Calculated properties

| compound | symmetry | theory | result |
|---|---|---|---|
| orthorhombic zirconium aluminum carbide (Zr4AlC2) | Cmcm | r2SCAN | unscreened plasma energy of free electrons 3.35 eV; least unscreened plasma energy over polarisations 2.54 eV; lowest plasmon 17.77 eV; sunlight absorbed by an opaque piece 51 %; daylight through a 10 nm film 30 %; width of hyperbolic range 0.00 eV |
| monoclinic Ni3Sb2Te2 | C2/m | r2SCAN | shear modulus 43.6 GPa; Young's modulus 113 GPa; Poisson ratio 0.29; density 8.14 g/cm³; hydrostatic bulk modulus 89.2 GPa; universal anisotropy index 0.14 |
| triclinic WCaON2 | P1 | r2SCAN | hydrostatic bulk modulus 147 GPa |
| orthorhombic K4ICl3 | Cmmm | r²SCAN+rVV10 | electron density of states mass 0.42 m_e; effective density of conduction states at 300 K 6.9e+18 per cm³; distance to the next conduction band 0.94 eV; hole mass 1.9 m_e; hole density of states mass 5.2 m_e; effective density of valence states at 300 K 3e+20 per cm³ |
| orthorhombic intermetallic Cu2Au3Zn | Cmmm | r2SCAN | mean Bader basin volume (Cu) 11.0 Å³; mean Bader basin volume (Au) 18.7 Å³; mean Bader basin volume (Zn) 10.9 Å³ |
| tetragonal intermetallic VNi14Al | P4/mmm | r2SCAN | states at the Fermi level 1.08 per eV per atom |
| RhIr2B2 | P21/m | r2SCAN | interband ε2 (3 eV) 15; interband ε2 (5 eV) 10 |
| tetragonal iron cobalt nickel nitride (FeCo2NiN) | P4/mmm | r2SCAN | bulk modulus 215 GPa |
| orthorhombic intermetallic Hf7Co2Bi2 | Imm2 | r2SCAN | field gradient Vzz (Co) 5.56 ×10²¹ V/m²; field gradient's asymmetry (Co) 0.42; quadrupole coupling size (Co) 56.4 MHz; highest NQR line (Co) 11.9 MHz |
| monoclinic C13H14Co | Pc | HSE06 | calculated band gap 2.36 eV |
| orthorhombic barium calcium indium nitride (BaCaInN) | Cmcm | r²SCAN+rVV10 | states at the Fermi level 0.33 per eV per atom |
| SnN2F2 | Cm | r²SCAN+rVV10 | volume 19.1 Å³/atom |
| orthorhombic intermetallic ZrPtZn | Pnma | r2SCAN | nearest neighbours (Pt–Zn) 2.57 Å; nearest neighbours (Zr–Pt) 2.68 Å |
| tetragonal intermetallic RuPtAg | P4/nmm | r2SCAN | nearest neighbours (Ru–Ru) 2.61 Å; nearest neighbours (Ag–Ag) 2.74 Å; nearest neighbours (Ru–Pt) 2.74 Å |
| orthorhombic yttrium iron germanide (Y2FeGe4) | Amm2 | r2SCAN | energy of formation -0.58 eV/atom |
| rhombohedral HfFr2Te3O12 | R-3m | r2SCAN | field gradient Vzz (Fr) -3.32 ×10²¹ V/m²; field gradient's asymmetry (Fr) 0.00; field gradient Vzz (Hf) -15.5 ×10²¹ V/m²; field gradient's asymmetry (Hf) 0.00; quadrupole coupling size (Hf) 1263 MHz; highest NQR line (Hf) 271 MHz |
| tetragonal sodium uranium selenide (Na4USe5) | I4/m | HSE06 | calculated band gap 1.58 eV |
| orthorhombic intermetallic Hf2Mo3Al4 | Fmmm | r2SCAN | quadrupole coupling size (Al) 8.79 MHz; highest NQR line (Al) 2.54 MHz |
| monoclinic intermetallic Mg2Al5 | C2/c | r2SCAN | mean Bader charge (Mg) 1.51 e; mean Bader charge (Al) -0.60 e |
| tetragonal hafnium zirconium manganese antimonide (Hf4ZrMnSb2) | I4/mcm | r2SCAN | field gradient Vzz (Hf) 12.0 ×10²¹ V/m²; field gradient's asymmetry (Hf) 0.39; quadrupole coupling size (Hf) 974 MHz; highest NQR line (Hf) 205 MHz; field gradient Vzz (Zr) 6.16 ×10²¹ V/m²; field gradient's asymmetry (Zr) 0.00 |
| triclinic C7H11ClCuN2O | P-1 | r²SCAN+rVV10 | mean Bader charge (N) -0.84 e; mean Bader charge (H) 0.06 e; mean Bader charge (Cu) 1.09 e; mean Bader charge (C) 0.25 e; mean Bader charge (O) -1.13 e; mean Bader charge (Cl) -0.64 e |
| trigonal scandium zirconium tin carbide (Sc3ZrSn2C2) | P3m1 | r2SCAN | field gradient Vzz (Zr) 3.62 ×10²¹ V/m²; field gradient's asymmetry (Zr) 0.00; quadrupole coupling size (Zr) 15.4 MHz; highest NQR line (Zr) 4.62 MHz |
| orthorhombic strontium scandium rhodium boride (SrScRh6B4) | Pmmm | r2SCAN | net moment 0.02 μB/atom |
| monoclinic palladium silicide (Pd5Si) | C2/m | r2SCAN | unscreened plasma energy of free electrons 4.14 eV; least unscreened plasma energy over polarisations 3.84 eV; plasmonic quality −ε1/ε2 at 633 nm 0.53; sunlight absorbed by an opaque piece 34 %; daylight through a 10 nm film 24 %; width of hyperbolic range 0.00 eV |
| orthorhombic Ni2ScSiH | Cmcm | r2SCAN | energy of formation -0.72 eV/atom |
| tetragonal intermetallic Au2MnSn | P4/mmm | r2SCAN | sizes of spin moments (with spin-orbit coupling, Mn) 4.26 μB; net spin moment (with spin-orbit coupling) 4.34 μB per formula unit |
| triclinic rubidium titanium chloride (Rb3TiCl6) | P-1 | r²SCAN+U+rVV10 | net moment 0.10 μB/atom |
| monoclinic intermetallic NbV6Mo3 | P21/m | r2SCAN | net moment 0.15 μB/atom |
| hexagonal intermetallic PrPtSn | P-62m | r2SCAN | absorption of a small sphere in water (400 to 700 nm) 11 μm²/μm³; absorption of a small sphere in water (700 to 1350 nm) 3.3 μm²/μm³ |
| trigonal barium zinc manganese fluoride (BaZnMnF6) | P312 | r²SCAN+U shifted to the HSE06 gap | refractive index at long wavelengths 1.47; electronic permittivity 2.16; refractive index at 589 nm 1.48; birefringence at long wavelengths 0.002; birefringence at 589 nm 0.002; Abbe number 80 |
| tetragonal palladium zinc arsenide (Pd12Zn3As) | P4/mmm | r2SCAN | nearest neighbours (Pd–Zn) 2.73 Å; nearest neighbours (Pd–As) 2.74 Å; nearest neighbours (Pd–Pd) 2.74 Å |
| Ca2MgNiGa6 | P-3m1 | r2SCAN | elastic constant (C11) 122 GPa; elastic constant (C12) 49.4 GPa; elastic constant (C13) 31.1 GPa; elastic constant (C33) 106 GPa; elastic constant (C44) 28.9 GPa; elastic constant (C14) -14.2 GPa |